compound, space group, case, theory, result
S3Sb4Se2Te, P3m1, -1.5% uniaxial strain along [1-100], BEEF-vdW, volume 29 Å³/atom
Pb4Pd3, C2/m, -, MS-B86bl, electronic density of states near the Fermi level (within about 0.2 eV) 0.438 states/eV per atom